Computed values

Q: What does r2SCAN ΔSCF on r2SCAN+rVV10 geometries give for an F atom (bonded to B; one of 2 alike) of intact adsorbed BF3 on Ir(111)-(2×2) with 0.25 ML of O in fcc sites (coverage = 0.98/nm2) (remark: its lab check passed, but had no case like this; a bond of the surface opens)?
A: The F 1s binding energy (referenced to the Fermi level, calibrated to one measured line) is 684.60 eV.

Q: What does RPBE//r2SCAN+rVV10 give for H2 adsorbed on a full inhibitor layer of benzaldehyde (bound by benzaldehyde → C7H5O* + ½ H2; 2.0 per nm²) on bare Mo(110) (1.54 nm² cell) (remark: r2SCAN+rVV10 missed its lab check on layers' densities and losses)?
A: The adsorption energy for molecular (undissociated) adsorption, negative if favorable is 0.11 eV.

Task: estimate the DFT-r2SCAN result for an In atom (bonded to 5 O; 2.77 Å from the defect) at an O vacancy holding two H (charge 0; as two H on metals; the missing O was bonded to 4 In; nearest metals In at 2.1 Å, In at 2.2 Å, In at 2.7 Å, In at 3.0 Å and In at 3.5 Å) in non-crystalline In-Zn oxide of metal composition In:Zn = 2:1 (remark: such values missed their lab check, which had only other elements; a learned potential made the glass; the structure isn't a minimum in HSE06).
Answer: ¹¹⁵In quadrupolar coupling constant C_Q 117 MHz and quadrupole asymmetry parameter η 0.62

Task: estimate the DLPNO-CCSD(T)/CBS//B3LYP-D4 plus ωB97M-V/SMD solvation result for the aqueous cleavage of the B-O bond of [B(OH)2(OOH)-OH]⁻ by H2O2 (keeping its O-O bond) (3 additional explicit water molecules, 1 M etchant, dissociative pathway) (remark: this method missed its lab check; the change with temperature is unreliable).
Answer: base-10 logarithm of the per-bond Eyring rate in s⁻¹ at 80 °C and an etchant concentration of 1 mol L⁻¹ 0.7

Task: estimate the DFT-HSE06 result for an As interstitial in beta-Ga2O3 (remark: a lower state may be missing; this method missed its lab check).
Answer: most positive thermodynamically stable charge state 5 e and lowest value of q among the stable charge states -1 e

Task: estimate the HISS result for V_O in amorphous In-Zn-O (In:Zn = 5:1 at. ratio) (remark: a learned potential made the glass; not checked against measurements).
Answer: standard deviation over samples of the barrier to long-range migration out of the deepest site, charge state +2 0.34 eV

Task: estimate the r2SCAN+rVV10//rev-vdW-DF2 result for the bond-breaking step that turns adsorbed CH3CH2CH2 into adsorbed CH3CHCH2 plus hydrogen adatom on Al/Ni-terminated NiAl(110) (remark: the same calculation in rev-vdW-DF2 missed its lab check).
Answer: forward barrier Ea,fwd, referenced to the adsorbed reactant 0.67 eV

Task: estimate the LDA on r2SCAN+rVV10 geometries result for a slab model of the orthorhombic Pbcn ZrO2 (101) surface (free-standing, 8 cation layers) (indexed with a = 5.0 Å, b = 5.6 Å, c = 5.2 Å, coverage of 2 H2O per 41 Å² on each surface) (remark: the same calculation in r2SCAN+rVV10 missed its lab check; the Pbcn crystal isn't quite a minimum; it may have no barrier to the lower form; rough, as the bare film leaves this phase; only metastable).
Answer: total-energy change on adsorption per H2O added to the pristine slab (negative if stabilizing) -1.357 eV

Task: estimate the HSE06 on r2SCAN geometries result for an In atom (neighbours O at 2.07, 2.12, 2.16, 2.22, 2.42 and 2.48 Å; nearest metal Ga at 3.01 Å; 2.65 Å from the defect) at an O vacancy (charge +2; the missing O was bonded to 2 In and 1 Ga; nearest metals Ga at 2.5 Å, In at 2.5 Å, In at 2.6 Å, Ga at 2.7 Å and In at 3.4 Å) in non-crystalline In-Ga oxide of metal composition In:Ga = 1:1 (remark: such values missed their lab check, which had only other elements; a learned potential made the glass).
Answer: ¹¹⁵In quadrupolar coupling constant C_Q 347 MHz and quadrupole asymmetry parameter η 0.63

Q: What does r2SCAN+rVV10 give for the reaction PhPO3H2 → C6H6O3P* + H* (by O-H scission; PhPO3H2 = phenylphosphonic acid) on clean ruthenium (0001) surface (1.01 nm² supercell)?
A: The Bader charge of the reacting O atom at the transition state is -1.40 e and the Bader charge of the reacting H atom at the transition state is 0.29 e.

Task: estimate the r2SCAN+rVV10 result for a polar tetragonal (P4mm) PbTiO3(001) slab between the (001) faces of two short-circuited platinum electrodes (17 cation planes thick, ending in TiO2, fcc Pt strained to fit the film, abrupt single-domain model, with Zr in place of all the outermost cations at its top interface, polarized away from the top interface) (remark: not checked against measurements).
Answer: Ez in the film (+z along the out-of-plane polarization) 0.1 MV/cm

Task: estimate the HSE06 on r2SCAN+rVV10 geometries result for polar o-Hf0.5Zr0.5O2 with 6.25% of the cations replaced by Ce ((111) film, -3% biaxial strain, Hf15Zr15Ce2O64 SQS cell, homogeneous polarization switching via the tetragonal phase) (remark: not checked against measurements).
Answer: polarization switching barrier 28.8 meV per formula unit

Task: estimate the r2SCAN+rVV10 result for the etch step (*O)SiF3 + COF2(g) → *OCOF + SiF4(g) (COF2 breaking the last Si-O back bond; once the site has reacted with 1 HF) on α-quartz SiO2(0001) with 9.7 F per nm² (1.44 nm² cell).
Answer: barrier ZPE correction (referenced to the adsorbed initial state) 0.01 eV, ΔZPE (separated reactants → TS) 0.04 eV, zero-point contribution to the adsorption energy of the reactant 0.03 eV and zero-point energy correction to the reaction energy from separated reactants to separated products 0.01 eV

Task: estimate the r2SCAN+rVV10 result for the band of the scissor of NH2 bonded to Al and N (one mode per cell) at the reacting site after the step N2H4(g) → N2H3* + H* (at two bonded surface atoms (bare Al and bare N)) on clean AlN(10-10) (1.2 nm² cell) (remark: not checked against measurements; the product may have lower forms).
Answer: surface-normal component of the infrared intensity per cell 12 km/mol

Q: What does DFT-r2SCAN give for interstitial O in amorphous In-Ga oxide (In:Ga = 1:5) (at a site where it rests at charge 0 as a peroxide ion, with O bonded to Ga at 1.85 Å, Ga at 2.34 Å, and O bonded to Ga at 1.96 Å, In at 2.18 Å, Fermi level at the conduction band minimum, against ½O2) (remark: a learned potential made the glass; not checked against measurements, and a related check on crystals missed; one site in one model; includes a lasting rearrangement of the glass)?
A: The formation energy at charge -2 is -1.71 eV.

Q: What does rev-vdW-DF2 give for the reaction Ti(NH2)Cl2* → Ti(NH2)Cl* + Cl* on N/Ti-terminated TiN(100) (remark: this method puts whole depositions too far uphill)?
A: The ΔEr (each adsorbed species calculated separately) is 0.69 eV.

Task: estimate the LC-ωPBE-D3(BJ)/SMD//B3LYP-D4 result for the aqueous cleavage of the Si-O bond of Si(OH)3-OH by HO2⁻ (keeping its O-O bond) (with 3 extra explicit water molecules and 1 M etchant, via an associative route) (remark: this method missed its lab check).
Answer: Gibbs free energy of the reactant complex relative to the separated reactants at 25 °C -6.9 kJ/mol, ΔG_TS1 relative to the sum of the isolated reactants (Si–O bond making, T = 25 °C) 34.4 kJ/mol, ΔG(INT) vs. separated reactants (adduct, 25 °C) 14.8 kJ/mol, free-energy change from the separated reactants to the second transition state (Si–O bond scission accompanied by hydrogen transfer) at 25 °C 52.1 kJ/mol and ΔG(separated reactants → product complex) at 25 °C 5.9 kJ/mol

Task: estimate the LAK on r2SCAN geometries result for an In atom (with a share of the trapped electrons; neighbours O at 2.16, 2.21, 2.33, 2.34 and 2.46 Å; nearest metal In at 2.84 Å; 3.48 Å from the defect) at interstitial H (charge -1; as a hydroxyl; nearest metals Zn at 2.5 Å, Zn at 2.6 Å, Zn at 2.6 Å, In at 2.9 Å and In at 2.9 Å) in a-InGaZnO (In:Ga:Zn = 5:1:3) (remark: such values missed their lab check, which had only other elements; a learned potential made the glass; metals trap two of the electrons, and in HSE06 such forms are almost never as stable as charge +1; includes a lasting rearrangement of the glass).
Answer: ¹¹⁵In quadrupolar coupling constant C_Q 235 MHz and quadrupole asymmetry parameter η 0.67

Q: What does r2SCAN+rVV10 give for the reaction SiH3(g) + H* → SiH4(g) (abstraction by a radical) at a surface Si atom at a step's edge on H-terminated 4H-SiC(000-1) with bilayer steps (2.62 nm² surface cell) (remark: this method missed its lab check on barriers; a barrierless path may exist)?
A: The Ea (relative to the adsorbed state) is 0.15 eV, the energy of the transition state above the separated reactants is -0.06 eV, the reverse activation barrier measured from the adsorbed final state is 0.22 eV and the overall kinetic barrier for reaction and desorption (largest cumulative climb between any state and a later one) is 0.19 eV.

Task: estimate the r2SCAN+rVV10 result for Y-doped wurtzite GaN with Y on 8.33% of cation sites (film orientation (0001), biaxial strain +3%, one Ga44Y4N48 SQS, switching path: uniform, via layered hexagonal) (remark: not checked against measurements).
Answer: polarization switching barrier 373.6 meV per formula unit and end-point energy difference of the switching path (final minus initial) at fixed dopant arrangement 0.4 meV per formula unit

Q: What does ωB97M-V/SMD//B3LYP-D4 give for the aqueous oxidation of the Si-H bond of Si(GeH3)2(OH)-H (a cluster model of SiGe) by HO2⁻ (3 further explicit waters, etchant at 1 mol/L, multistep oxidation) (remark: this method missed its lab check; probably too high, as this functional overestimates saddles with a long O-O bond)?
A: The contribution of the gas-phase electronic energy to Δ‡G at T = 25 °C is 37.0 kJ/mol, the implicit solvation contribution to the free energy barrier at 25 °C is 26.5 kJ/mol, the zero-point vibrational energy (ZPVE) contribution to the Gibbs energy of activation at 25 °C is -2.9 kJ/mol, the ΔH_therm contribution to ΔG‡(25 °C) is -4.2 kJ/mol and the contribution of the entropy of activation to ΔG‡ at 25 °C (−TΔS‡) is 13.5 kJ/mol.

Q: What does LAK on r2SCAN geometries give for an O atom (bonded to 1 In, 1 Ga and 1 Zn; 2.83 Å from the defect) at an O vacancy (charge +2; the missing O was bonded to 3 In; nearest metals In at 2.2 Å, In at 2.3 Å, In at 2.4 Å, Zn at 2.8 Å and Ga at 3.4 Å) in InGaZnO4 (amorphous, quench rate = 3 K/ps) (remark: such values missed their lab check; a learned potential made the glass; includes a lasting rearrangement of the glass)?
A: The ¹⁷O NMR quadrupolar coupling parameter C_Q is 5.67 MHz.

Task: estimate the HSE06 ΔSCF on r2SCAN geometries result for a Ga atom (with a share of the trapped electrons; neighbours O at 1.82, 1.84 and 1.90 Å; nearest metal In at 2.90 Å; 1.59 Å from the defect) at an O vacancy (charge 0; the missing O was bonded to 2 In and 1 Ga; nearest metals Ga at 1.6 Å, In at 1.8 Å, In at 1.9 Å, In at 3.1 Å and Ga at 3.3 Å) in amorphous In-Ga-Zn oxide (In:Ga:Zn = 4:2:3) (remark: not checked against measurements; a learned potential made the glass).
Answer: Ga 2p core-level binding energy shift relative to the Ga average in the defect-free film -0.03 eV

Q: What does B3LYP-D4/C-PCM give for the intermediate in the aqueous cleavage of the Ge-Ge bond of Ge(GeH3)(OH)2-GeH3 (a cluster model of germanium) by HF2⁻ (3 further explicit waters, etchant at 1 mol/L, associative path; at this point: adduct)?
A: The interatomic distance r(Ge-Ge) for the bond to the departing group is 2.445 Å, the Ge-F bond length (entering group) is 2.029 Å and the bond angle between the newly attached and departing groups is 90 deg.

Q: What does DFT-HSE06 give for oxygen interstitial near the heterointerface of an amorphous Al2O3 film on amorphous InGaZnO4 (2.3 Å into the amorphous Al2O3 from interface 1, bonded to 1 Al + 1 In + 1 O at charge +1, bonded to 2 Al + 1 In at charge -2) (remark: one site in one model; a metastable level; includes a wider rearrangement of the stack; the defect moves or rebonds away from this site; not converged with the cell's size; this method missed its lab check; includes rebonding)?
A: The vertical charge transition level above the VBM of amorphous InGaZnO4 (charge -1 → -2) is 3.36 eV, the Franck-Condon shift in the final state of the -1 → -2 charge transition is 1.95 eV and the mass-weighted distortion ΔQ (-1/-2) is 11.2 amu^½ Å.

Q: What does ωB97X-D3(BJ) give for the product complex of the gas-phase ligand exchange WOF4 + Zn(C2H5)2 → WO(C2H5)F3 + Zn(C2H5)F (singlet)?
A: The entropy minus the summed entropies of the isolated reactants, all at 1 bar and 298 K is -162.7 J/(mol K), the length of the additional F-Zn bond between the two reactants is 2.07 Å, the bond order (Mayer) of the additional F···Zn bonding interaction between the reactants is 0.28 and the sum of Hirshfeld atomic charges Σq over the fragment from reactant 1 is -0.34 e.

Q: What does DFT-HSE06 give for an O vacancy near the interface of amorphous SiO2 on amorphous InGaZnO4 (model 2) (0.4 Å into the amorphous SiO2 from interface 1, total charge +2, reaction: H in the O vacancy + H on a nearby anion → the vacancy + H2) (remark: one path at one site in one model; no saddle lies above both ends; not checked against measurements)?
A: The activation barrier in the forward direction is 1.91 eV and the back-reaction barrier, Eb,rev is 0.00 eV.

Q: What does rev-vdW-DF2//r2SCAN+rVV10 give for ZrCl4 adsorbed on hydroxylated bixbyite In2O3(111), with 3.4 bridging OH per nm² (coverage 0.56 per nm², intact) (remark: not checked against measurements; at best metastable, as a reacted form is lower in r2SCAN+rVV10; a bond of the surface opens)?
A: The adsorption energy (negative if bound) is -2.34 eV.

Task: estimate the ωB97X-D3(BJ) result for gaseous GaMe2(OEt)⁻ (doublet, anion of: ethoxodimethylgallium) (remark: the ion is at best metastable).
Answer: Hirshfeld atomic charge of Ga 0.11 e, least positive Hirshfeld group charge among the methyl ligands -0.33 e, Hirshfeld charge per methyl ligand (most positive value) -0.32 e, partial charge of the coordinated ethoxy group in the Hirshfeld scheme -0.46 e, Hirshfeld spin on Ga 0.72 and lowest spin population on any one methyl ligand from Hirshfeld analysis 0.10

Task: estimate the DFT-HSE06 result for titanium atom replacing tungsten next to a missing sulfur atom in a free-standing 2H-WS2 monolayer (remark: such values missed their lab check).
Answer: (0/1-) charge transition level above the VBM 0.87 eV, (0/1-) charge transition level below the CBM 1.50 eV, (0/-1) charge transition level relative to the vacuum level -5.25 eV, (1-/2-) charge transition level above the VBM 1.95 eV, (1-/2-) charge transition level below the CBM 0.41 eV and (-1/-2) charge transition level relative to the vacuum level -4.16 eV

Q: What does r2SCAN+rVV10 give for the reaction Al(dmae)* + F* + Hdmae(g) → Al(dmae)2* + HF(g) (dmae = 2-dimethylaminoethoxide) at a top Al atom (originally bonded to 3 O and 3 F) on fluorinated α-Al2O3(0001) with 15.3×10¹⁴ F/cm² (1.37 nm² surface cell) (remark: not checked against measurements; a state may be metastable)?
A: The energy of reaction for ligand uptake is 0.53 eV.

Q: What does HSE06 + transition-state theory with a kT/h prefactor give for non-defect Al-O bond near the interface of a-InGaZn4O7 covered by a-Al2O3 (2.9 Å into the amorphous Al2O3 from interface 1, total charge 0, reaction: Al-O + H2O → Al-OH + H-O) (remark: one path at one site in one model; the bonds that change differ from those named; more than one step, with one saddle converged; not checked against measurements)?
A: The common logarithm of the forward rate coefficient in s⁻¹, with zero-point correction, at 125 °C is -2.0, the common logarithm of the forward rate coefficient in s⁻¹, with zero-point correction, at 400 °C is 4.3, the log10(k_rev/s⁻¹) with zero-point energy correction at 125 °C is 2.7 and the log10(k_rev/s⁻¹) with zero-point energy correction at 400 °C is 7.1.